Computed values

Calculations on TlAlS2 (I-4m2) with DFT-HSE06 yield a density of 5.282 g/cm^3, an average nearest-neighbor distance of 2.543 Å, a unit cell dimension a of 3.664 Å, a c-axis lattice parameter of 13.84 Å and a Tl-site bond length averaged over the 16 nearest neighbours of 3.565 Å.

Calculations on AgLuFr2Br6 (No. 225) (-0.75% axial strain in the [110] direction) with DFT-r2SCAN yield a strain-induced change in total energy of 0.167 meV per atom and a σ (uniaxial, tension positive) of -0.208 GPa.

Calculations on Al4NP2Bi (No. 25) (fixed Ga4NP2Bi cell) with r2SCAN+rVV10 yield a N(E) within ~0.2 eV of EF of 0.261 states/eV per atom.

Calculations on Al4Au3Pt3Ca2 (No. 65) with r2SCAN+D3(BJ)-ATM yield a ΔEf of -0.82 eV per atom.

With M06-SX, we obtain for TlMgF3 fluoroperovskite (at a pressure of 2 GPa) a theoretical direct gap Eg,dir of 5.575 eV.

Calculations on BeZnO2 (I-42d) with DFT-HSE06 yield a V/N of 9.0 Å³/atom.

With PET-MAD-S 1.6 (machine-learned potential), we obtain for KC2S2 (No. 139) a V/N of 23.9 Å³/atom.

With PET-MAD-S 1.6 (machine-learned potential), we obtain for NbW3GeSi7 (No. 99) a ΔEf of -0.30 eV per atom.